DFT results

Crystal & Space group & System & Theory & Remark & Result \\
\hline
free-standing α-Al$_2$O$_3$ in the corundum structure (R$\bar{3}$c, (01$\bar{1}$2) slab, thickness = 8 cation layers) & - & indexed with a = 4.8 Å, b = 4.8 Å, c = 13.0 Å, coverage of 3 H$_2$O per 24 Å² on each surface & LDA on r2SCAN+rVV10 geometries & not checked against measurements & relative energy (bulk R$\bar{3}$c corundum plus free H$_2$O at 0 K taken as zero) -244.0 meV per cation \\
the gas-phase abstraction Ru(EtCp)2 + H → Ru(cyclo[C(CHCH3)CHCHCHCH])(EtCp) + H2 & - & - & ωB97M-V//ωB97X-D3(BJ) & this method missed its lab check on activation energies & ΔH‡ (298 K, doublet path, vs. separated reactants) 23.1 kJ mol⁻¹ \\
HCOOH adsorbed on Mo(110) precovered with 2.3 (Cp) per nm² & - & 1.75 nm² cell & rev-vdW-DF2 & - & shortest O–Mo bond length between adsorbate and surface 2.07 Å; shortest C–Mo bond length between adsorbate and surface 2.34 Å; length of the longest O-C bond within the adsorbed species 1.48 Å; intramolecular C–H bond length of the adsorbed species 1.13 Å; intramolecular O–H bond length of the adsorbed species 0.98 Å \\
an adatom of Ni on free-standing monolayer phosphorene & - & - & rev-vdW-DF2 & - & favored charge state with the Fermi energy at the gap centre 0.00 e \\
gas-phase reaction NbOF3 → NbOF2 + F & - & - & CCSD(T)//PBE0-D3(BJ) & not checked against measurements & BDE at 298 K 598.4 kJ mol⁻¹ \\
Cu$_2$O(100) surface bearing 5.6 bridging OH groups per nm², representing the native oxide of copper & - & reaction HfCpCl3 → Hf(C5H5)Cl2* + Cl* (with one of the surface's OH pulled off it and onto the Hf, so that the unit has no bond to the surface; HfCpCl3 = trichloro(cyclopentadienyl)hafnium), 1.43 nm² supercell & r2SCAN+rVV10 & this method missed its lab check on barriers; an approximate top, which may be no true saddle; includes a rearrangement of the surface & barrier height measured from the adsorbed state 0.18 eV \\
a-In–Ga–Zn–O with cation ratio In:Ga:Zn = 4:1:1 & - & O atom (bonded to 2 In and 2 Ga; 2.86 Å from the defect) at an O vacancy holding one H (charge -1; as H on metal; the missing O was bonded to 3 In and 1 Ga; nearest metals In at 1.6 Å, In at 1.7 Å, In at 2.5 Å, In at 3.3 Å and In at 3.4 Å) & LAK on r2SCAN geometries & such values missed their lab check; a learned potential made the glass; it may ionize in a larger cell; metals trap two of the electrons, and in HSE06 such forms are almost never as stable as charge +1 & ¹⁷O quadrupole coupling C_Q (eQV_zz/h) 3.60 MHz \\
the gas-phase reaction Ir(iPr-fmd)3 → Ir(iPr-fmd)2 + iPr-fmd & - & iPr-fmd: N,N'-diisopropylformamidinato & a collision-limit estimate on ωB97M(2)//PBE0-D3(BJ) & not checked against measurements & common logarithm of an upper bound on the high-pressure-limit rate constant in s⁻¹ at 200 °C -10.7; common logarithm of an upper bound on the high-pressure-limit rate constant in s⁻¹ at 300 °C -4.9; common logarithm of an upper bound on the high-pressure-limit rate constant in s⁻¹ at 400 °C -0.8 \\
RhAl & Pm-3m & free-standing 1.46 nm diameter [100] nanowire, 38 atoms per repeat, as Al19Rh19 & PBEsol on rescaled r2SCAN geometries & this method missed its lab check on elements' work functions & work function 4.24 eV \\
a-In–Ga–Zn–O with cation ratio In:Ga:Zn = 2:1:1 & - & O atom (bonded to 1 In and 2 Ga at 1.86 to 2.19 Å) (the lower in coupling of 2 such), quenched structure 6, no defects & r2SCAN meta-GGA & such values missed their lab check; a learned potential made the glass & ¹⁷O quadrupole coupling C_Q (eQV_zz/h) 3.90 MHz; EFG tensor asymmetry 0.47 \\
amorphous gallium zinc oxide with an atomic Ga:Zn ratio of 1:5 & - & Zn atom (neighbours O at 1.96, 1.99, 2.00 and 2.01 Å; nearest metal Zn at 2.80 Å; 3.87 Å from the defect) at an O vacancy (charge +1; the missing O was bonded to 4 Zn; nearest metals Zn at 1.5 Å, Zn at 2.0 Å, Zn at 2.0 Å, Zn at 2.9 Å and Zn at 3.5 Å) & r2SCAN meta-GGA & not checked against measurements; a learned potential made the glass; the isotropic part lacks core polarization; this form is never the stable one in HSE06 & a$_{iso}$(⁶⁷Zn) 6.0 MHz; ⁶⁷Zn hyperfine tensor eigenvalue closest to zero 5.6 MHz; intermediate-magnitude principal value of the ⁶⁷Zn hyperfine tensor 6.2 MHz; ⁶⁷Zn hyperfine tensor eigenvalue of greatest magnitude 6.3 MHz \\
monoclinic P21/c ZrO$_2$ with 18.8% cation-site Sm doping and 4.69% of O sites vacant for charge compensation & - & stress-free, Zr$_{26}$Sm$_6$O$_{61}$ SQS supercell, one configuration & HSE06 on r2SCAN+rVV10 geometries & not checked against measurements; 4f levels left out & calculated band gap (counting any defect levels) 5.2 eV \\
Ti_Rh defect 4.0 Å below the Rh(110) surface & - & - & BEEF-vdW on rescaled rev-vdW-DF2 geometries & the same calculation in rev-vdW-DF2 missed its lab check on pure metals & substitutional formation energy E$_{form}$ (Ti supplied by solid titanium, Rh removed to solid rhodium) -2.54 eV; ΔE$_{seg}$ (this site minus the equivalent site at 5.2 Å depth) -0.08 eV \\
(0001) face of alpha-quartz SiO$_2$ bearing 9.7 fluorine atoms per square nanometer & - & etch step (*O)2SiF2 + CF4(g) → (*O)SiF3 + *OCF3 (CF4 breaking the Si-O back bond), 1.44 nm² surface cell & HSE06-D3(BJ)//r2SCAN+rVV10 & one edge is a state of the slab's back & calculated HOMO–LUMO gap of the thin slab before the step, including surface states 7.75 eV; energy of the highest occupied state of the initial slab, referenced to vacuum -10.33 eV; E$_{LUMO}$ (slab, before reaction, vs. vacuum) -2.58 eV; calculated thin-slab band gap including surface states at the transition state 3.83 eV; calculated band gap of the thin slab with adsorbed products, including surface states 7.73 eV \\
PH(SiH$_3$) + H⁻ channel of DEA to gaseous PH$_2$(SiH$_3$) & - & - & r2SCAN-D4//ωB97X-D3(BJ) & not checked against measurements & thermochemical threshold at 0 K 2.65 eV \\
anation of [SiF$_5$(H$_2$O)]⁻ by F⁻ to [SiF$_6$]²⁻ in aqueous media (leaving group H$_2$O) & - & - & r2SCAN-D4/SMD//B3LYP-D4 with no outer waters & the same calculation in ωB97M-V/SMD missed its lab check; the method's mean absolute error on like measurements is 8.8 log units & log K for binding at 25 °C 16.0 \\
first intermediate in the aqueous cleavage of the Ga-O bond of Ga(OH)2(H2O)-OSi(OH)3 (a cluster model of a silicate of Ga) by HCl & - & 3 further explicit waters, etchant at 1 mol/L, its parts already together, a path on which the metal first binds the new group; at this point: with the bond whole and a new group other than water on the metal & B3LYP-D4/C-PCM & - & distance between the central Ga and the leaving O 1.828 Å; Ga–Cl bond distance (new bond) 2.203 Å; angle between the newly formed bond and the leaving-group bond 112 degrees \\
amorphous indium gallium oxide with an atomic In:Ga ratio of 3:1 & - & O atom (bonded to 4 In; 3.68 Å from the defect) at an O vacancy (charge 0; the missing O was bonded to 3 In; nearest metals In at 1.8 Å, In at 2.2 Å, In at 2.3 Å, In at 2.8 Å and Ga at 3.8 Å) & LAK on r2SCAN geometries & such values missed their lab check; a learned potential made the glass & ¹⁷O quadrupole coupling C_Q (eQV_zz/h) 2.86 MHz \\
clean Si(001)-2×1, strained by −1.5% in its plane & - & reaction As (second layer) + Si (top layer) → As (top layer) + Si (second layer) (direct exchange between the top two layers; the two bonded atoms swap places directly, with no adatom or vacancy to help), 2.29 nm² cell & transition-state theory on RPBE//r2SCAN+rVV10 & not checked against measurements & log k (base 10, s⁻¹), 400 °C 7.1; log k (base 10, s⁻¹), 600 °C 8.5; log k (base 10, s⁻¹), 800 °C 9.4; log k (base 10, s⁻¹), 1000 °C 10.0 \\
3C-silicon carbide & - & $\mathrm{V_{Si}}$–$\mathrm{O_{C}}$ complex, 3C polytype, charge +1, spin 3/2, about C3v symmetry, nucleus: O with 3 Si at 1.84 to 1.85 Å, part of the defect, 3.5 Å from the atom with the most spin & HSE06 hybrid DFT & a state with opposed spins is lower; not HSE06's ground state & oxygen-17 hyperfine interaction tensor eigenvalue closest to zero -1.37 MHz; ¹⁷O principal hyperfine coupling constant (middle by magnitude) -1.37 MHz; largest-magnitude principal value of the ¹⁷O hyperfine tensor -3.50 MHz; core correction A$_{1c}$ to the ¹⁷O Fermi-contact hyperfine coupling 0.59 MHz \\
gas-phase dissociative ionization e⁻ + GeMeF2 → GeMeF + F⁺ + 2 e⁻ & - & - & B2GP-PLYP-D3(BJ)//ωB97X-D3(BJ) & not checked against measurements & thermochemical threshold at 0 K 21.25 eV \\
gas-phase reaction Ge(OMe)4 + NH3 → Ge(NH2)(OMe)3 + MeOH & - & - & CCSD(T)//PBE0-D3(BJ) & not checked against measurements; the barrier from the reactants' complex may be much higher & single-step enthalpy barrier at 298 K from separated reactants 74.2 kJ mol⁻¹ \\
the reaction CH3CHC* → CH2CHC* + H* on Ru(0001) & - & - & harmonic transition-state theory on rev-vdW-DF2 & this method missed its lab check on barriers & base-10 logarithm of the forward reaction rate constant in s⁻¹ at 200 °C 6.8; base-10 logarithm of the forward reaction rate constant in s⁻¹ at 300 °C 7.9; base-10 logarithm of the forward reaction rate constant in s⁻¹ at 400 °C 8.6; lg(k$_{rev}$/s⁻¹) at 300 °C, site-normalised, unit coverages 5.7 \\
a-HfO$_2$ with an OH site density of 6.7 sites/nm² & - & (2,4-dimethylpentadienyl)(ethylcyclopentadienyl)ruthenium adsorbed, 1.19 nm² supercell & transition-state theory on ωB97M-V//r2SCAN+rVV10 & not checked against measurements; one patch of a glass that a learned potential made & Arrhenius E$_{des}$ for intact molecular desorption at 250 °C 1.42 eV; base-10 logarithm of the rate constant for desorption of the intact molecule in s⁻¹ at 150 °C 1.1; base-10 logarithm of the rate constant for desorption of the intact molecule in s⁻¹ at 250 °C 4.3; base-10 logarithm of the rate constant for desorption of the intact molecule in s⁻¹ at 350 °C 6.5; base-10 logarithm of the rate constant for desorption of the intact molecule in s⁻¹ at 450 °C 8.1 \\
interstitial H near the interface of Al2O3 on As-terminated In0.5Ga0.5As(001) & - & 1.6 Å into the In0.5Ga0.5As from interface 2, the lower As-terminated (001) face of In0.5Ga0.5As against Al2O3, bonded to 1 As at charge +1, bonded to 1 As at charge -1 & r2SCAN meta-GGA & one site in one model; one charge is only metastable; its depth differs with its charge; the same calculation in HSE06 missed its lab check & +1/-1 trap level above the In$_{0.5}$Ga$_{0.5}$As valence band edge 0.32 eV; 0/-1 trap level above the In$_{0.5}$Ga$_{0.5}$As valence band edge 0.25 eV \\
the reaction SiI2* → SiI* + I* on Si-terminated C54-TiSi2(111) & - & - & harmonic transition-state theory on RPBE//rev-vdW-DF2 & - & base-10 logarithm of the forward reaction rate constant in s⁻¹ at 200 °C 9.0; base-10 logarithm of the forward reaction rate constant in s⁻¹ at 300 °C 9.6; base-10 logarithm of the forward reaction rate constant in s⁻¹ at 400 °C 10.1; lg(k$_{rev}$/s⁻¹) at 300 °C, site-normalised, unit coverages 9.0; log10 of the reactive sticking probability at 300 °C 0.0 \\
V_Si near the Si$_3$N$_4$/Si(001) interface & - & 9.3 Å into the Si from interface 2, at a site bonded to 4 Si & TASK & one site in one model; shallow levels aren't counted; a nearby site is lower; a lower state of another sort isn't counted; the defect moves or rebonds away from this site & charge state of lowest formation energy with E$_F$ at the silicon valence band edge 0.00 e; stable charge state at the Si CBM -2 e \\
amorphous In-Ga-Zn oxide (In:Ga:Zn = 1:1:4) & - & O atom (bonded to 1 In, 1 Ga and 2 Zn at 1.84 to 2.41 Å), defect-free, quenched sample 3 & r2SCAN meta-GGA & such values missed their lab check; a learned potential made the glass & ¹⁷O quadrupole coupling C_Q (eQV_zz/h) 1.51 MHz; EFG tensor asymmetry 0.42 \\
amorphous Si4O5N2 & - & one H2O molecule, at one cell's bottleneck, in a ring of 6 Si, 3 N and 3 O atoms, centred 1.77 Å from the nearest atom of the undisturbed glass, closest contact H to N 1.87 Å & rev-vdW-DF2 on r2SCAN+rVV10 geometries & not checked against measurements; a learned potential made the glass; for the intact gas, which may also react with the glass & percolation barrier for permeation through the glass, measured from the free gas 0.59 eV; percolation barrier for diffusion through the glass, measured from the deepest site 1.10 eV \\
a-In–Ga–Zn–O with cation ratio In:Ga:Zn = 3:1:2 & - & O atom (bonded to 3 In; to 3 In and 1 Zn without the defect; 3.56 Å from the defect) at interstitial H (charge +1; as a hydroxyl; nearest metals Zn at 2.2 Å, Ga at 2.5 Å, In at 2.6 Å, In at 2.9 Å and In at 2.9 Å) & HSE06 on r2SCAN geometries & such values missed their lab check; a learned potential made the glass & ¹⁷O quadrupole coupling C_Q (eQV_zz/h) 4.18 MHz \\
reaction of [Hf(OH)$_4$(H$_2$O)$_2$] with C$_3$H$_7$NO$_2$ in water to give [Hf(C$_3$H$_6$NO$_2$)(OH)$_3$(H$_2$O)] and 2 H$_2$O & - & ligand, in any protonation state: β-alaninate & ωB97M-V/C-PCM//B3LYP-D4 with no outer waters & not checked against measurements, and ωB97M-V/SMD's mean absolute error on binding constants is 8.1 log units & log K at 25 °C 7.8 \\
β-silicon nitride & - & $\mathrm{P_{Si}}$ center, charge -2, spin 1/2, about C1 symmetry, nucleus: Si with 4 N at 1.72 to 1.75 Å, 2.59 Å from the atom with the most spin & HSE06 hybrid DFT & this charge is never the stable one; the isotropic part lacks core polarization & smallest-magnitude principal value of the ²⁹Si hyperfine tensor -10.5 MHz; intermediate-magnitude principal value of the ²⁹Si hyperfine tensor -11.4 MHz; ²⁹Si A-tensor eigenvalue of greatest magnitude -17.2 MHz \\